{"compound": "subsurface interstitial F under the stepped Mo(321) surface", "system": "the most weakly bound atom of an adsorbed layer of 10.8 F atoms/nm² (6 per cell), with the others left on the surface, most stable site 2.15 to 4.3 Å deep", "method": "BEEF-vdW on rescaled rev-vdW-DF2 geometries", "remark": "the same calculation in rev-vdW-DF2 missed its lab check on pure metals", "energy relative to F on the surface [eV]": 5.25}